DFT results

We ran r²SCAN+rVV10 on the (010) surface of cesium lutetium zinc selenide (CsLuZnSe$_3$) (space group Cmcm, no. 63) and found that its surface energy is 0.35 J m⁻².
We ran r²SCAN+rVV10 on the (010) surface of rubidium copper thorium telluride (RbCuThTe$_3$) (space group Cmcm, no. 63) (against: InP) and found that its ionization potential (semilocal DFT) is 3.08 eV and its semilocal EA is 1.76 eV.
When tungsten iron boride (WFe$_2$B$_4$) (space group Immm, no. 71) is calculated with r²SCAN, for its lowest face, the surface formation energy per unit area is 1.96 J m⁻² and the work function Φ is 4.81 eV.
When AlLi$_5$Si$_2$O$_8$ (space group C2, no. 5) is calculated with G0W0 from r²SCAN, the theoretical minimum direct band gap (G0W0+SOC) is 8.41 eV and the theoretical E$_g$,dir − E$_g$ (G0W0+SOC) is 0.05 eV.
We ran r²SCAN0 on calcium magnesium oxide (CaMg$_3$O$_4$) (space group Cmmm, no. 65) and found that its average volume per atom is 10.3 Å^3/atom.
When YF2 (space group I4/mmm) is calculated with r2SCAN (remark: the magnetic order is undecided), the maximum local magnetic moment is 0.20 Bohr magnetons, the net magnetization is 0.22 T and the unsigned degree of spin polarisation at E$_F$ is 31 %.
When Cl$_{\mathrm{i}}$ in Al$_5$C$_3$N (space group P6$_3$/mmc, no. 194) is calculated with the study of a defect (r²SCAN, against HSE06's band edges, with one trapped carrier's self-interaction removed), the E$_{form}$ (mid-gap Fermi level, growth conditions favoring the defect) is 7.07 eV and the midgap interstitial formation energy E$_{form}$ relative to the elemental phase is 4.82 eV.
We ran PBEsol on Cr$_3$GeN (space group P-42$_1$m, no. 113) and found that its shear modulus G is 108 GPa and its elastic modulus (E) is 282 GPa.